Computed values

Task: estimate the r²SCAN result for Rb6O2Te (#123).
Answer: mass density 3.15 g/cm3, energy above the convex hull of competing phases 56 meV/atom and cohesive energy of the solid 2.45 eV per atom